First-principles data

| crystal | functional | remark | static dielectric constant |
|---|---|---|---|
| amorphous (Al2O3)0.37(MgO)0.384(SiO2)0.247 | r2SCAN | a learned potential made the glass | 8.41 |
| amorphous Hf0.58Si0.3Zr0.12O0.94N0.71 | r2SCAN | a learned potential made the glass | 19.2 |
| amorphous In2O3–ZnO (52.7 mol% In2O3, 47.3 mol% ZnO) | r2SCAN | a learned potential made the glass | 15.5 |
| amorphous HfO2–SiO2 (93 mol% HfO2, 7 mol% SiO2) | r2SCAN | a learned potential made the glass | 17.1 |
| amorphous Hf58Y20Nb16Zr6 oxide | r2SCAN | a learned potential made the glass | 22.0 |
| amorphous (Al2O3)0.316(HfO2)0.434(TiO2)0.25 | r2SCAN | a learned potential made the glass | 14.5 |
| amorphous Al43Ca25Si25B7 oxide | r2SCAN | a learned potential made the glass | 7.50 |
| amorphous Si51Ca49 oxynitride with 33% N | r2SCAN | a learned potential made the glass | 10.7 |
| amorphous Sn59Zn41 oxide | r2SCAN | a learned potential made the glass | 14.9 |
| amorphous (Ta2O5)0.561(Nb2O5)0.308(ZrO2)0.131 | r2SCAN | a learned potential made the glass | 19.3 |
| amorphous (Al2O3)0.416(BaO)0.4(P2O5)0.184 | r2SCAN | a learned potential made the glass | 8.86 |
| amorphous (Ta2O5)0.319(ZrO2)0.519(La2O3)0.163 | r2SCAN | a learned potential made the glass | 23.3 |
| amorphous SnO2–In2O3–ZnO (54.7 mol% SnO2, 24.2 mol% In2O3, 21.1 mol% ZnO) | r2SCAN | a learned potential made the glass | 16.4 |
| amorphous (ZrO2)0.739(HfO2)0.174(Y2O3)0.087 | r2SCAN | a learned potential made the glass | 22.7 |
| amorphous Sn51Zn49 oxide | r2SCAN | a learned potential made the glass | 13.6 |
| amorphous In47Sn31Si22 oxide | r2SCAN | a learned potential made the glass | 13.3 |